TiNbAlC [P-3m1] by rSCAN (remark: doubtful: the k-mesh, or the interpolation on it, may be too coarse) -> density of states within about 0.2 eV of the Fermi level 0.271 states/eV per atom
Y₂MnCoO₆ (yttrium manganese cobalt oxide) [P6̄m2] by MACE-MPA-0 (machine-learned potential) (remark: not the ground state) -> bulk modulus 145 GPa
YSc₄AlN₆ (yttrium scandium aluminum nitride) [P4mm], under biaxial strain of +2% in the (001) plane by GGA-PBE (remark: doubtful: the average over energy may be far from the value at the Fermi level itself, and can even change the other way) -> density of states within about 0.4 eV of the Fermi level 0.030 states/eV per atom
6H-ZnSe [P63mc], +3% uniaxial strain along [1-100] by RPBE -> mean electron effective mass 0.11 m_e; vs experiment: unstrained ZnSe (zincblende, F-43m): electron mass 0.17 m_e (300 K, density-of-states)